Simulation summary

[AM05] Cs₅AuBr₄ (I4/mmm): hole eff. mass (directional harmonic avg.) = 0.954 m_0
[MS1] CrBO₄ (I-4) (remark: doubtful): hole eff. mass (directional harmonic avg.) = 4.901 m_0
[SOGGA] Ca₄CuAg₃Te₄F₄ (I-42m) (remark: doubtful): hole eff. mass (directional harmonic avg.) = 0.420 m_0
[r2SCAN+D3(BJ)] Lu2Ge2O7 (C2/m) (remark: doubtful): hole eff. mass (directional harmonic avg.) = 2.713 m_0
[r²SCAN] In₂Se₅ (I4/m): hole eff. mass (directional harmonic avg.) = 0.699 m_0
[r²SCAN] SrAu2SnS4 (I222): hole eff. mass (directional harmonic avg.) = 0.674 m_0
[WC] Al₄NPAs₂ (I-42m) (remark: doubtful): hole eff. mass (directional harmonic avg.) = 0.353 m_0
[HSE06] Hf2FePtSb2 (I-42d) (remark: doubtful): hole eff. mass (directional harmonic avg.) = 1.047 m_0
[GGA-PBEsol] CsH₂PO₄ (Fdd2) (remark: doubtful): hole eff. mass (directional harmonic avg.) = 4.939 m_0
[r²SCAN] Rb₂KCu₃As₂ (R-3m): hole eff. mass (directional harmonic avg.) = 1.089 m_0, shear modulus (VRH average) = 7.78 GPa, Hill-averaged Young's modulus = 21.11 GPa, C11 = 38.56 GPa, C12 = 12.66 GPa, C13 = 18.46 GPa
[GGA-PBEsol] Mg₄SeO₃ (Pm-3m): hole eff. mass (directional harmonic avg.) = 0.618 m_0, shear modulus (VRH average) = 78.53 GPa, Hill-averaged Young's modulus = 190.2 GPa, maximum zone-centre phonon frequency ω_max of the modelled cell = 559.4 1/cm, optical transition energy (median) = 7.866 eV, Poisson's ratio νH in the Hill approximation = 0.211
[GGA-PBEsol] CsAgTeCl₆ (P312) (remark: doubtful): hole eff. mass (directional harmonic avg.) = 4.236 m_0
[GGA-PBEsol] BaSrYTaO₆ (I-4) (remark: doubtful): hole eff. mass (directional harmonic avg.) = 3.533 m_0
[rVV10] HfTiSnS₆ (R3), nanosheet, 2L: hole eff. mass (directional harmonic avg.) = 0.284 m_0
[r2SCAN+D3(BJ)-ATM] Sc₂O₂ClBr (Pmm2) (remark: doubtful): hole eff. mass (directional harmonic avg.) = 1.724 m_0
[r²SCAN] Ac₂Cd₂AsPO₂ (Imma): hole eff. mass (directional harmonic avg.) = 0.349 m_0, E_mix (ref. AcCdPO and AcCdAsO, both P4/nmm) = 1.442 meV per atom